{"compound": "Pt₄Pd₅Ge₄", "space_group": "I4/m", "system": "(101) slab, film thickness 7.4 Å", "method": "PET-OMat-S (machine-learned potential)", "specific surface energy [J m-2]": 0.94}
{"compound": "In3Ga2N2Sb3", "space_group": "C2", "method": "GGA-PBEsol", "enthalpy of formation [eV atom⁻¹]": 0.01}
{"compound": "Mg₅Zn₂In", "space_group": "Fmmm", "system": "neutral Mg interstitial, calculated in a cell of 32 atoms", "method": "TM", "DOS within ~0.4 eV of EF [states/eV per atom]": 0.392}
{"compound": "HfTaB₄", "space_group": "P6/mmm", "system": "(11-20) slab, film thickness 6.2 Å", "method": "rMS-RPBEl", "DOS within ~0.2 eV of EF [states/eV per atom]": 0.273}
{"compound": "LiAlSe₂", "space_group": "I-42d", "system": "(110) slab, film thickness 8.3 Å", "method": "LAK", "ionization potential [eV]": 6.42}
{"compound": "Mn₂CoZn", "space_group": "F-43m", "method": "GGA-PBEsol", "remark": "doubtful", "bulk modulus [GPa]": 160}
{"compound": "Co₂AgCu", "space_group": "P3m1", "system": "Li atom occupying a Cu lattice site (next to 3 Ag and 9 Cu), Li doping level: 11.1%", "method": "r²SCAN", "DOS within ~0.4 eV of EF [states/eV per atom]": 0.631, "near-EF spin polarization [%]": -57.85, "total magnetic moment per cell [Bohr magnetons]": 33.06, "maximum spin magnetic moment on a single atom [Bohr magnetons]": 2.029}
{"compound": "KNaZnO₂", "space_group": "C2/c", "system": "(001) slab, film thickness 6.7 Å", "method": "r²SCAN", "specific surface energy [J m-2]": 0.58}
{"compound": "VTlF₂", "system": "(11-20) thin film, thickness ≈ 10 Å, indices referred to the ordered cell, Ga substituted for the outermost Tl", "method": "GGA-PBEsol", "theoretical E_gap [eV]": 0.00}
{"compound": "hexagonal Laves phase ZrV₂", "system": "(10-10) slab, film thickness 13.4 Å", "method": "BEEF-vdW", "remark": "doubtful: it includes the strain energy of another functional's geometry", "specific surface energy [J m-2]": 2.07}
{"compound": "V₂WSi₂", "space_group": "P4/mbm", "system": "(100) slab, film thickness 9.7 Å", "method": "r²SCAN", "vacuum work function [eV]": 4.71}
{"compound": "Ba₃Sr₂Al₅Sn", "space_group": "P-6m2", "system": "Si atom occupying an Al lattice site (4-fold site), 1 in every 20 substituted", "method": "r²SCAN", "DOS within ~0.4 eV of EF [states/eV per atom]": 0.367}
{"compound": "α-Ta2C", "space_group": "P-3m1", "system": "Ir substituting for Ta, 1 in 18", "method": "GGA-PBEsol", "DOS within ~0.4 eV of EF [states/eV per atom]": 0.327}
{"compound": "IrRuNi₆Ge₂Si₆", "space_group": "R3", "method": "GGA-PBEsol", "average volume per atom [Å3/atom]": 11.9}
{"compound": "TiMnRuAl", "space_group": "F-43m", "system": "Zn atom occupying a Mn lattice site, 1 in every 8 substituted", "method": "r2SCAN+rVV10", "remark": "doubtful", "DOS within ~0.4 eV of EF [states/eV per atom]": 0.702, "near-EF spin polarization [%]": -25.92, "total magnetic moment per cell [Bohr magnetons]": 21.37, "maximum spin magnetic moment on a single atom [Bohr magnetons]": 3.604}
{"compound": "NbS", "space_group": "P3m1", "system": "Cd atom occupying a Nb lattice site, 1 in every 18 substituted", "method": "r2SCAN+D3(BJ)", "DOS within ~0.4 eV of EF [states/eV per atom]": 0.565}
{"compound": "Hf2Nb2CN3", "space_group": "P2/m", "method": "GGA-PBEsol", "remark": "without LO-TO splitting", "highest phonon wavenumber at q = 0 (without LO–TO splitting) [cm⁻¹]": 736}
{"compound": "Mg₂AuAg", "space_group": "Fm-3m", "system": "(110) slab, film thickness 18.5 Å", "method": "r²SCAN", "vacuum work function [eV]": 4.12}
{"compound": "Zn₃Al₄Ga", "space_group": "R-3m", "method": "r²SCAN", "remark": "doubtful", "Hill shear modulus [GPa]": 24.47, "elastic tensor component C33 [GPa]": 112.5, "elastic tensor component C44 [GPa]": 39.50, "ν (Hill average)": 0.369, "longitudinal sound velocity vl (polycrystalline) [km s⁻¹]": 4.854, "isotropic aggregate VS [km s⁻¹]": 2.215}
{"compound": "Pd₂₅Ge₉", "space_group": "P-3", "method": "r2SCAN+D3(BJ)", "enthalpy of formation [eV atom⁻¹]": -0.47}
{"compound": "ScCu₄P₂", "system": "(11-20) thin film, thickness ≈ 8 Å, indices referred to the ordered cell, Au substituted for the outermost Cu", "method": "GGA-PBEsol", "DOS within ~0.2 eV of EF [states/eV per atom]": 0.263}
{"compound": "Ti₄MoNi", "space_group": "P4/mmm", "method": "r²SCAN", "average volume per atom [Å3/atom]": 15.3}
{"compound": "Ca₄Ag₃Bi", "space_group": "R-3m", "method": "PET-OMat-S (machine-learned potential)", "average volume per atom [Å3/atom]": 27.3}
{"compound": "BaLaZn4", "space_group": "P6/mmm", "method": "WC", "DOS within ~0.4 eV of EF [states/eV per atom]": 0.770}
{"compound": "BaCuCrAs2", "space_group": "I-4m2", "system": "(100) surface, 8.1 Å film", "method": "PET-OMat-S (machine-learned potential)", "specific surface energy [J m-2]": 0.73}
{"compound": "In₈Te₃Se₃S₂", "space_group": "Pm", "system": "neutral S-on-Se antisite defect (site 3 of 3), 32-atom supercell, referenced to the pure elements", "method": "BEEF-vdW", "remark": "doubtful: it includes the strain energy of another functional's geometry", "formation energy [eV]": -0.18}
{"compound": "PdAgS₄", "space_group": "P2/c", "system": "(010) slab, film thickness 7.7 Å", "method": "r²SCAN", "DOS within ~0.2 eV of EF [states/eV per atom]": 0.537}
{"compound": "InAl₂Sb₃", "space_group": "C2", "system": "(100) slab, film thickness 6.7 Å", "method": "HSE06", "electron affinity (EA) [eV]": 4.49}
{"compound": "CrB", "space_group": "Cmcm", "system": "(100) surface, 4.3 Å film", "method": "LDA", "DOS within ~0.2 eV of EF [states/eV per atom]": 1.064}
{"compound": "Ti₃Mo₂Co", "space_group": "P4/mmm", "system": "neutral Ti-on-Co antisite defect, 24-atom supercell, referenced to the pure elements", "method": "r²SCAN", "remark": "doubtful", "formation energy [eV]": 1.16}
{"compound": "LaAuO", "space_group": "P4/nmm", "system": "(101) slab, film thickness 7.0 Å", "method": "HSE06", "theoretical E_gap [eV]": 1.11}
{"compound": "Sc₃In₂Al₃N₈", "space_group": "R3m", "method": "HSE06", "theoretical largest eigenvalue gap in the neighborhood of the Fermi level [eV]": 1.944, "theoretical energy gap between occupied and unoccupied states [eV]": 1.944}